Simulation summary

HSE06-D3(BJ)//r2SCAN+rVV10 with a ωB97M-V cluster correction run on amorphous SiO2 with a surface OH concentration of 4.1 × 10¹⁴ cm⁻², etch step (*O)Si(OH)3 + HCOOH(g) → *OH + Si(OCHO)(OH)3(g) (HCOOH breaking the last Si-O back bond; once the site has reacted with 2 H2O), initial coordination shell of the reacting Si: 4 O at 1.61, 1.61, 1.63 and 1.65 Å, scissile bond 1.63 Å, supercell area 1.45 nm² (remark: r2SCAN+rVV10 missed its lab check on barriers; a higher saddle may lie on the way; one patch of a glass that a learned potential made; one site of one small amorphous model; the surface is metastable, as it has a lower form) finished: intrinsic activation barrier (referenced to the adsorbed reactants) = 1.84 eV, ΔE‡ measured from the separated reactants = 0.91 eV, reverse activation barrier with respect to the adsorbed final state = 1.35 eV, overall reaction barrier, taken as the greatest climb from any state to a later one on the energy profile including desorption = 1.84 eV